First-principles data

DFT-HSE06 gives the neutral point defect Zn_Sn in MgSnZn2O4 in Cm, monoclinic (32-atom supercell, elemental reference states) (remark: doubtful: it includes the strain energy of another functional's geometry) a formation energy E_f of -1.8 eV.

DFT-r2SCAN gives Pb substituting for Al (site 7 of 7) in Ti5Al11 in P4mm (1 in 22) an energy of substitution of 1.7 eV.

DFT-r2SCAN predicts that the (11-20) surface of KAcSeTe in R3m (9.3 Å film) has a surface energy per unit area of 0.6 J/m2.

DFT-r2SCAN predicts that InGa4BP6 in Cm, monoclinic has a hole effective mass (harmonic mean over directions) of 0.236 m₀.